Calculated properties

PtS2Tl2 in Pbam
functional: DFT (r2SCAN)
mean net atomic charge of Tl from Bader analysis: 0.58 e
mean net atomic charge of Pt from Bader analysis: 0.15 e
mean net atomic charge of S from Bader analysis: -0.66 e